{"compound": "CH3I on Mo(321)", "method": "rev-vdW-DF2", "vibrational zero-point energy change accompanying adsorption [eV]": 0, "q_Bader(ads) [e]": -0.06, "work function shift on adsorption at 1 adsorbate per 1.11 nm² [eV]": -0.63, "largest harmonic frequency of the adsorbed species [1/cm]": 3108}
{"compound": "a free-standing (111) film of 3 cation layers cut from non-polar orthorhombic (Pbcn) ZrO2", "system": "indexed on a 5.0 × 5.6 × 5.2 Å cell, bare", "method": "r2SCAN+rVV10", "remark": "not checked against measurements; the Pbcn crystal isn't quite a minimum; the film left that phase as it relaxed, and what it became depends on the search", "effective coordination number in cation layer 1 from the surface, averaged over both faces": 5.4, "effective coordination number in cation layer 2 from the surface, averaged over both faces": 6.5}
{"compound": "gas-phase reaction ZrCp2(OMe)2 → ZrCp2(OMe) + OMe", "method": "ωB97M(2)//PBE0-D3(BJ)", "remark": "not checked against measurements", "BDE_298 [kJ mol⁻¹]": 393.3}
{"compound": "aqueous [CrO2(O2)(H2O)]", "system": "roughly trigonal bipyramidal, singlet, ligand bound by 2 O; ligand, in any protonation state: peroxide", "method": "ωB97M-V/SMD//B3LYP-D4 with 12 explicit outer waters", "net IAO charge on the outer-sphere waters [e]": 0.18}
{"compound": "wet-etch step in which HF in water breaks the In-O bond of the In2O3 cluster model In(OH)F(H2O)-OIn(OH)2(H2O)", "system": "3 further explicit waters, etchant at 1 mol/L, a path on which the metal first binds the new group", "method": "PBE0-D3(BJ)/SMD//B3LYP-D4", "remark": "this method missed its lab check; the change with temperature is unreliable; the metal has fewer neighbors than in many solids, so may react far more easily than its film; the metal may hold too few waters; ωB97M-V's barriers on metals are below measured ones; forms with a further bridge, which can be much lower, were left out", "log10 of the pseudo-first-order Eyring rate constant per bond in s⁻¹ at 80 °C and 1 mol/L etchant": 7.2}
{"compound": "gaseous HCS⁻", "system": "singlet, anion of: thioformyl radical", "method": "ωB97X-D3(BJ)", "Hirshfeld atomic charge of C [e]": -0.46, "Hirshfeld atomic charge of S [e]": -0.50, "Hirshfeld atomic charge of H [e]": -0.04}
{"compound": "polar orthorhombic (Pca21) HfO2 with La on 12.5% of the cation sites and Ta on 12.5% of the cation sites", "system": "stress-free, one quasi-random Hf24La4Ta4O64 cell, uniform polarization reversal through the tetragonal structure", "method": "r2SCAN+rVV10", "remark": "the polar phase is strongly distorted; the tetragonal structure is no minimum here, so the path may pass by others", "average displacement of the anions with respect to the cations [angstrom]": 0.457, "path-averaged effective charge of an anion [e]": -1.96}
{"compound": "Ge(100)-(2×1):H with one H per dimer atom", "system": "reaction Ge2H6 → GeH3* + GeH3*, 1.28 nm² cell", "method": "optB88-vdW//r2SCAN+rVV10", "remark": "not checked against measurements", "final-state energy with products adsorbed, relative to reactants at infinite separation [eV]": -0.37}
{"compound": "cubic diamond (C)", "system": "Cr interstitial defect (Cr_i)", "method": "G0W0@r2SCAN + r2SCAN relaxation energies", "remark": "a lower state may be missing; less sure for a partly filled d or f shell; the host's gap may be too narrow; not converged with the cell's size; not checked against measurements", "(+/0) level relative to the valence band maximum [eV]": 1.53, "(0/-) level relative to the valence band maximum [eV]": 4.09}
{"compound": "freestanding (110)-oriented HfO2 thin film 8 cation layers thick, cut from the ferroelectric orthorhombic Pca2_1 phase", "system": "polar axis c, with 1 H2O taken up on each face per 36 Å² cell", "method": "r2SCAN+rVV10", "remark": "the same calculation in HSE06 missed its lab check; sensitive to the arrangement of H; the k-mesh can miss a band edge", "bulk-referenced ionization potential (average of the two surfaces) [eV]": 6.51}
{"compound": "polar orthorhombic HfO2 with Ti substituting for 6.25% of the cations", "system": "(111) film at -3% biaxial strain, one quasi-random Hf30Ti2O64 cell, uniform polarization reversal through the tetragonal structure", "method": "DFT-PBEsol", "remark": "not checked against measurements", "transition-state energy for polarization switching, relative to the initial polar state [meV per formula unit]": 39.3, "total energy change on polarization reversal with the dopant configuration frozen [meV per formula unit]": -3.4, "spontaneous polarization Ps (half the switched charge along c) [μC/cm²]": 60.5}
{"compound": "gas-phase dissociative ionization e⁻ + TaCl4(OtBu) → TaCl4 + OtBu⁺ (rearranged) + 2 e⁻", "method": "PBE0-D3(BJ)//ωB97X-D3(BJ)", "remark": "not checked against measurements", "thermochemical threshold at 0 K [eV]": 10.08}
{"compound": "clean Cu(111) compared with amorphous SiO2 with an OH density of 4.1 nm⁻²", "system": "initial uptake of MoCl5 after the inhibitor butylphosphonic acid (100 Pa; a full layer wherever it stays), precursor at 10 Pa", "method": "transition-state theory on optB88-vdW//r2SCAN+rVV10 (no better than guessing on published processes)", "remark": "r2SCAN+rVV10 missed its lab check on sticking probabilities; first steps on ideal surfaces, not a film's selectivity; one patch of a glass that a learned potential made; the limits are for a further step that takes 1 s or no time; the slab has a lower form; this approach missed its lab check on selectivity; uptake on Cu(111) is rough; uptake on SiO2 is rough", "lower bound on log10(r_uptake on Cu(111) / r_uptake on SiO2) at 250 °C": -29.4, "lower bound on log10(r_uptake on Cu(111) / r_uptake on SiO2) at 400 °C": -23.1, "lower bound on log10(r_uptake on Cu(111) / r_uptake on SiO2) at 550 °C": -18.8, "upper limit of the log10 uptake-rate ratio Cu(111)/SiO2 at 250 °C": -27.1, "upper limit of the log10 uptake-rate ratio Cu(111)/SiO2 at 400 °C": -21.0, "upper limit of the log10 uptake-rate ratio Cu(111)/SiO2 at 550 °C": -17.2}
{"compound": "the gas-phase dissociative ionization e⁻ + SiMe(SH) → SiMe + SH⁺ + 2 e⁻", "method": "B2GP-PLYP-D3(BJ)//ωB97X-D3(BJ)", "remark": "not checked against measurements", "thermochemical threshold at 0 K [eV]": 14.04}
{"compound": "the gas-phase ligand exchange InF3 + SiH2Cl2 → InClF2 + SiH2ClF", "method": "PBE0-D3(BJ)//ωB97X-D3(BJ)", "remark": "not checked against measurements", "enthalpy change from reactants to products at 298 K [kJ mol⁻¹]": -102.4}
{"compound": "Cu", "space_group": "Fm-3m", "system": "W-S complex formed by replacing two Cu atoms with one W and one S, 108-site supercell, 2.38 Å apart, on lattice sites 2.53 Å apart, sharing 4 host neighbours", "method": "PBEsol on rescaled r2SCAN geometries", "remark": "the same calculation in r2SCAN missed its lab check on indium's pairs in Cu and Ag; the interaction reaches far, so further shells and periodic images may matter", "binding energy (positive for attraction) [eV]": 0.251}